| compound | case | theory | average Bader charge of Mg [e] | average Bader charge of Zr [e] | average Bader charge of Hf [e] | average Bader charge of O [e] |
|---|---|---|---|---|---|---|
| P42/nmc-phase Hf0.25Zr0.75O2 whose cation sites are 6.25% Mg and whose O sites are 3.12% vacant, the vacancies compensating the dopant | zero external stress, random alloy modelled by one Zr23Hf7Mg2O62 SQS | r2SCAN+rVV10 | 1.77 | 2.69 | 2.73 | -1.36 |